DFT results

With HSE06, we obtain for interstitial O near the SiO2/Si0.75Ge0.25(110) interface, with the Si0.75Ge0.25 strained to Si (in Si0.75Ge0.25, 1.8 Å from interface 1, bonds to 2 Si in charge state 0, to 2 Si in charge state -2) (remark: one site in one model; one charge is only metastable; this method missed its lab check) an E_t − E_v (0/-1), Si0.75Ge0.25 of 2.54 eV, an E_C − E_t (0/-1, Si0.75Ge0.25) of -1.64 eV, an E(0/-1) − E_V, with E_V of amorphous SiO2 of 6.35 eV, a trap level (0/-1) below E_C of a-SiO2 of 1.12 eV, an E_t − E_v (0/-2), Si0.75Ge0.25 of 1.89 eV and an E_C − E_t (0/-2, Si0.75Ge0.25) of -1.00 eV.
With HSE06, we obtain for Ti on Si's site near the interface of pseudomorphic Si0.75Ge0.25 on Si(001) (depth 2.0 Å in Si (interface 1), site coordinated by 4 Si) (remark: one site in one model) an E_t − E_v (0/-1), Si0.75Ge0.25 of 0.65 eV, an E_C − E_t (0/-1, Si0.75Ge0.25) of 0.26 eV, an ε(0/-1) − E_VBM, Si of 0.91 eV and a separation of the Si conduction-band bottom from the 0/-1 charge-state transition level, E_CBM − ε of 0.22 eV.